Calculated properties

| crystal | symmetry | system | functional | electron affinity [eV] |
|---|---|---|---|---|
| Bi₃Te₂Se₂ (110) | No. 12 | 8.3-Å-thick slab | HSE06 | 4.17 |
| ordered Cd₀.₂₅Zn₀.₇₅Se₀.₅Te₀.₅ (010) | No. 8 | 4.2-Å-thick slab | PBEsol | 3.23 |